DFT results

We ran PBEsol on Co7Al9 (space group #221) and found that its mean density of states in a window of roughly ±0.4 eV centred on EF is 0.543 states/eV per atom, its spin polarization near the Fermi level is 10.98 % and its largest local spin magnetic moment μ_spin is 0.320 μ_B.

When the (100) surface of Ga2Al3P2As3 (space group Imm2) (8.0 Å film) is calculated with PBE, the average nearest-neighbour interatomic distance is 2.390 angstrom, the slab thickness between the outermost nuclei is 6.599 angstrom and the closest atom–atom distance is 2.342 angstrom.

When an atomically thin sheet of CuClBr (space group #8) (2 layers) is calculated with PBE+D3(BJ), the average nearest-neighbour interatomic distance is 2.332 angstrom, the thickness d from the bottommost to the topmost atom is 8.580 angstrom and the average interlayer distance d is 5.712 angstrom.

When Cd6Se3TeS2 (space group Cm) is calculated with PBEsol, the mean Te–neighbor distance (4 nearest neighbors) is 2.787 angstrom and the mean S–neighbor distance (4 nearest neighbors) is 2.541 angstrom.

When a neutral O vacancy (site 1 of 3) in CsH2PO4 (space group P21/m) (32-atom cell, from the pure elements) is calculated with LDA, the ΔEf is 4.13 eV.

When the neutral boron self-interstitial (B_i) in LaBN2 (space group #2) (24-atom cell) is calculated with PBEsol, the M_tot per cell is 0.999 μ_B and the largest local spin magnetic moment μ_spin is 0.070 μ_B.

We ran PBEsol on bismuth replacing silicon (Bi_Si) (11-fold site) in Fe3Al2Si3 (space group #2) (1 in 12) (remark: doubtful) and found that its energy of substitution is 4.23 eV.

We ran PBE on neutral fluorine in an interstitial position (F_i) in rock-salt lead telluride (32-atom cell) and found that its largest atomic shift in the host crystal is 0.255 angstrom.